* orthorhombic WPdPt intermetallic in Cmcm, biaxial ε∥ = +3.6%, (100) plane: EAM (force field) mean atomic volume 16.9 Å³/atom